First-principles data

Q: What does DFT (PBEsol) give for SnSi3Ge3C [#8]?
A: The atomic volume is 20 Å³ per atom.